Calculated properties

We ran r²SCAN+rVV10//rev-vdW-DF2 on the reaction chain-C6* → CCCCC* + C* on Ni-terminated δ-Ni2Si(100) (axes b < a < c) (chain-C6: a chain of bare carbon atoms) (remark: not checked against measurements) and found that its reaction energy (each species adsorbed separately) is 0.78 eV.

We ran r²SCAN+rVV10 on the etch step (*Si)2SiBr2 → the surface without it + SiBr2(g) (SiBr2 leaving; once the site has reacted with 1 HBr) on Si(111) terminated with one Br per outermost Si atom (1.15 nm² surface cell) (remark: not checked against measurements; includes the strain of a crowded layer; other bonds change too) and found that its reaction energy (to the adsorbed products, before desorption) is 0.38 eV.

When the reaction AlH(Cp)* → Al(Cp)* + H* on Al-terminated θ-CuAl2(001) is calculated with optB88-vdW//rev-vdW-DF2 (remark: this method puts whole depositions too far uphill), the reaction energy (each species adsorbed separately) is 0.23 eV.

When the reaction Ru(tmm)(CO)3 → Ru(tmm)(CO)2* + CO (Ru(tmm)(CO)3 = tricarbonyl(trimethylenemethane)ruthenium) at a full inhibitor layer of (dimethylamino)trimethylsilane (bound by SiMe3(NMe2) + H* → SiC3H9* + C2H7N; 2.0 per nm²) on β-Si3N4(0001) with 6.0 OH and 6.0 NH per nm² (1.50 nm² cell) is calculated with ωB97M-V//r²SCAN+rVV10 (remark: not checked against measurements; the slab has a lower form), the reaction energy (from the separated reactants to the adsorbed products) is 1.65 eV and the reaction energy (from the separated reactants to the separated products) is 1.66 eV.

We ran RPBE//rev-vdW-DF2 on the elementary step RuO(OH)* + * → RuO* + OH* on Ru(10-15) (remark: this method puts whole depositions too far uphill) and found that its reaction energy (each species adsorbed separately) is -0.54 eV.

When the reaction Cl* + H* → HCl(g) (recombinative desorption) at two neighbouring rebonded atoms at a step's foot (Ge-Cl and Ge-H) on otherwise H-covered Si(001)-2×1 with rebonded SB steps (4.73 nm² cell) is calculated with rev-vdW-DF2//r²SCAN+rVV10 (remark: not checked against measurements), the reaction energy (to the separated products) is 2.23 eV.

When the reaction MoCl5 → MoCl4* + Cl* at a full inhibitor layer of trimethoxy(propyl)silane (bound by Si(nPr)(OMe)3 → SiC5H13O2* + CH3O*; 1.3 per nm²), less one molecule per cell, on bare (001) face of TiSi2 in the C54 structure (Strukturbericht notation) (1.57 nm² supercell) is calculated with optB88-vdW//r²SCAN+rVV10 (remark: not checked against measurements; the slab has a lower form), the reaction energy (from the separated reactants to the adsorbed products) is -7.77 eV.

When the reaction Si2H6* + I* → SiH3SiH2* + HI* on Si-terminated HfSi(210) (axes b < c < a) is calculated with optB88-vdW//rev-vdW-DF2 (remark: not checked against measurements), the reaction energy (each species adsorbed separately) is 0.95 eV.

When the dissociation of adsorbed CH2NCH2 into adsorbed CH2N and CH2 on the Si-terminated NiSi2(111) surface is calculated with rev-vdW-DF2 (remark: not checked against measurements), the reaction energy (each species adsorbed separately) is 0.44 eV.

We ran RPBE//rev-vdW-DF2 on the loss of one H atom from adsorbed CH2OH to the Si/Ti-terminated Ti5Si3(0001) surface, leaving CHOH* and H* (remark: not checked against measurements; its magnetic state may differ from rev-vdW-DF2's; the program warned about an electronic state) and found that its reaction energy (each species adsorbed separately) is -0.61 eV.

We ran r²SCAN+rVV10//rev-vdW-DF2 on the reaction Ir(acac)* → Ir(CH3C(O)CHC(CH2)O)* + H* on Al/Ir-terminated IrAl(110) (acac: acetylacetonate) (remark: this method puts whole depositions too far uphill) and found that its reaction energy (each species adsorbed separately) is -0.35 eV.

When the reaction CH2NH* → CHNH* + H* on Al/Co-terminated CoAl(110) is calculated with optB88-vdW//rev-vdW-DF2 (remark: not checked against measurements), the reaction energy (each species adsorbed separately) is -0.50 eV.